DFT results

[r²SCAN] NiAl (nickel monoaluminide) in Pm3̄m, cubic, Mo diffusion via vacancies, on Al's site, paired with a vacancy of Al (remark: not checked against measurements; activation energies built on it missed their lab check): migration barrier (in all three dimensions) = 2.23 eV, top of the highest hop in which the guest moves (above the lowest guest-vacancy pair) = 2.23 eV
[HSE06 on r²SCAN geometries] HfN (hafnium nitride) in Fm3̄m, cubic, Ruᵢ diffusion (remark: not checked against measurements; sensitive to the numerical settings; a hybrid on so coarse a k-mesh is unreliable in a metal): migration barrier (in all three dimensions) = 0.35 eV
[GGA-PBEsol] PdSi (palladium monosilicide) in Pnma, orthorhombic, vacancy on the Si sublattice (remark: the same calculation in r2SCAN missed its lab check on diffusion in compounds): migration barrier (along a) = 1.26 eV, activation energy of diffusion, formation plus migration (along a, stoichiometric crystal at 300 °C) = 2.21 eV, migration barrier (along b) = 0.93 eV, activation energy of diffusion, formation plus migration (along b, stoichiometric crystal at 300 °C) = 1.88 eV, migration barrier (along c) = 1.26 eV, activation energy of diffusion, formation plus migration (along c, stoichiometric crystal at 300 °C) = 2.21 eV
[RPBE] the Ni vacancy on Ni/Si-terminated MnP-type NiSi(010), ideal cut (remark: the same calculation in r2SCAN missed its lab check on pure metals' adatoms; its lowest form is Si vacancy plus Ni vacancy plus Si on Ni's site plus Ni adatom; a lower path may exist; a lower form of the defect may exist; this ideal face wouldn't be stable in equilibrium): migration barrier (along [100]) = 0.53 eV, activation energy of diffusion, formation plus migration (along [100], stoichiometric crystal at 300 °C) = 0.72 eV, migration barrier counted from the lowest metastable state on its path (along [100]) = 0.37 eV
[r²SCAN] diffusion of the Al self-interstitial in bulk IrAl (remark: this method missed its lab check): migration barrier = 0.58 eV
[GGA-PBEsol] Al₂Ti in Cmmm, orthorhombic, Al self-interstitial, with the a axis shorter than b (remark: the same calculation in r2SCAN missed its lab check on diffusion in compounds): migration barrier (along a) = 0.06 eV, activation energy of diffusion, formation plus migration (along a, stoichiometric crystal at 300 °C) = 3.97 eV, migration barrier (along b) = 1.73 eV, activation energy of diffusion, formation plus migration (along b, stoichiometric crystal at 300 °C) = 5.65 eV, migration barrier (along c) = 0.06 eV, activation energy of diffusion, formation plus migration (along c, stoichiometric crystal at 300 °C) = 3.97 eV
[HSE06 on r²SCAN geometries] Nb4N3 in I4/mmm, Co migration by the interstitial mechanism (remark: not checked against measurements; a hybrid on so coarse a k-mesh is unreliable in a metal): migration barrier (in all three dimensions) = 3.39 eV
[optB86b-vdW on r²SCAN geometries] HfB2 in P6/mmm, Ru migration by the interstitial mechanism (remark: not checked against measurements): migration barrier (within the (001) plane) = 2.49 eV, upper bound on the migration barrier (in all three dimensions) = 3.31 eV, energy of the true interstitial above the lowest form, where it takes a host atom's site = 2.19 eV, migration barrier as a true interstitial, never resting on a host atom's site = 0.31 eV
[GGA-PBEsol] IrSi (iridium monosilicide) in Pnma, orthorhombic, Ir self-interstitial (remark: the same calculation in r2SCAN missed its lab check on diffusion in compounds; the perfect crystal would probably distort at 0 K; a lower path may exist; the crystal distorts easily, so it may depend on the cell): migration barrier (along a) = 2.18 eV, migration barrier (along c) = 2.18 eV
[PBEsol on r²SCAN geometries] Ti₅Si₃ (pentatitanium trisilicide) in P6₃/mcm, hexagonal, Al diffusion via vacancies, on Ti's site, paired with a vacancy of Ti (remark: not checked against measurements; activation energies built on it missed their lab check): migration barrier (along [001]) = 2.63 eV, upper bound on the migration barrier (in all three dimensions) = 2.95 eV, top of the highest hop in which the guest moves (above the lowest guest-vacancy pair) = 1.97 eV
[r²SCAN] C54-titanium disilicide, vacancy-assisted diffusion of substitutional Sn on Ti sites, path: the lowest for long-range travel along one line (remark: not checked against measurements): migration barrier = 4.08 eV
[GGA-PBEsol] diffusion of the interstitial O in bulk CsCl-type RuAl (remark: not checked against measurements): migration barrier = 1.38 eV
[r²SCAN] diffusion of the interstitial N along the (211) twin boundary in θ-CuAl2 (remark: not checked against measurements): migration barrier (along [01-1]) = 1.68 eV, migration barrier (in the plane, perpendicular to [01-1]) = 1.68 eV, migration barrier in the easiest direction minus the bulk's = -0.09 eV, migration barrier in the easiest direction minus the bulk's, plus the segregation energy = -0.31 eV
[r²SCAN] ZrSi in Cmcm, Si vacancy (remark: this method missed its lab check on diffusion in compounds): migration barrier (along a) = 3.90 eV, activation energy of diffusion, formation plus migration (along a, stoichiometric crystal at 300 °C) = 6.18 eV, migration barrier (along c) = 0.80 eV, activation energy of diffusion, formation plus migration (along c, stoichiometric crystal at 300 °C) = 3.07 eV
[GGA-PBEsol] bixbyite indium(III) oxide in Ia3̄, cubic, Clᵢ diffusion, path: the lowest for long-range travel, charge +1 (remark: not checked against measurements): migration barrier = 1.13 eV
[r²SCAN] zinc-blende SiGe in F-43m, P migration by the interstitial mechanism, an ordered alloy, path: the lowest for long-range travel, charge +1 (remark: not checked against measurements): migration barrier = 0.47 eV
[GGA-PBEsol] the Al vacancy on fcc Al(110), in a larger cell of 160 sites, ideal cut (remark: the same calculation in r2SCAN missed its lab check on pure metals' adatoms; this ideal face wouldn't be stable in equilibrium): migration barrier (along [-110]) = 0.57 eV, migration barrier (across [-110]) = 0.57 eV
[r²SCAN] W₂N (ditungsten nitride) in I4₁/amd, tetragonal, Alᵢ diffusion (remark: not checked against measurements; the host's order may not be its lowest; the ideal crystal is unstable in this method; a lower, wholly distorted structure isn't counted): migration barrier (in all three dimensions) = 1.34 eV, solution energy at the highest saddle (against bulk Al) = 7.68 eV, energy of the true interstitial above the lowest form, where it takes a host atom's site = 0.48 eV, migration barrier as a true interstitial, never resting on a host atom's site = 0.86 eV
[HSE06 on r²SCAN geometries] ZrN in Fm-3m, Al migration by the interstitial mechanism (remark: not checked against measurements; a hybrid on so coarse a k-mesh is unreliable in a metal): migration barrier (in all three dimensions) = 2.27 eV
[RPBE] Al vacancy migration along the Σ3 [11̄0](111) symmetric tilt GB of RhAl (CsCl structure) (remark: not checked against measurements): migration barrier (along [1-10]) = 1.69 eV, migration barrier (along [11-2]) = 1.69 eV, migration barrier in the easiest direction minus the bulk's = -0.26 eV, migration barrier in the easiest direction minus the bulk's, plus the segregation energy = -0.95 eV
[r²SCAN] beta-Ga2O3 in C2/m, Na migration by the interstitial mechanism, path: the lowest for long-range travel along one line, charge +1 (remark: not checked against measurements): migration barrier = 0.40 eV, migration volume (positive if pressure raises the barrier) = 1.2 Å³, slope of the migration barrier with tensile biaxial strain in the (001) plane = -8 meV/%, slope of the migration barrier with tensile strain under uniaxial stress along [100] = -32 meV/%
[r²SCAN] ScSi (scandium monosilicide) in Cmcm, orthorhombic, vacancy on the Si sublattice (remark: this method missed its lab check on diffusion in compounds; a lower path may exist): migration barrier (along a) = 3.96 eV, activation energy of diffusion, formation plus migration (along a, stoichiometric crystal at 300 °C) = 6.08 eV, migration barrier (along b) = 4.06 eV, activation energy of diffusion, formation plus migration (along b, stoichiometric crystal at 300 °C) = 6.18 eV
[GGA-PBEsol] m-zirconium dioxide, Inᵢ diffusion, path: the lowest for long-range travel within one plane, charge +1 (remark: not checked against measurements): migration barrier = 2.04 eV
[RPBE] fluorite-type CoSi2 in Fm-3m, Au migration by the vacancy mechanism, path: the lowest for long-range travel, on Co's site, paired with a vacancy of Co (remark: not checked against measurements): migration barrier = 2.14 eV, migration volume (positive if pressure raises the barrier) = 5.1 Å³, slope of the migration barrier with tensile biaxial strain in the (001) plane (minimum over orientations) = -73 meV/%, slope of the migration barrier with tensile biaxial strain in the (001) plane (maximum over orientations) = 22 meV/%, slope of the migration barrier with tensile strain under uniaxial stress along [100] (minimum over orientations) = -52 meV/%, slope of the migration barrier with tensile strain under uniaxial stress along [100] (maximum over orientations) = 7 meV/%